Simulation summary

Formula & Space group & Method & Bulk modulus [GPa] \\
\hline
CrGaF6 & #148 & DFT (PBEsol) & 39 \\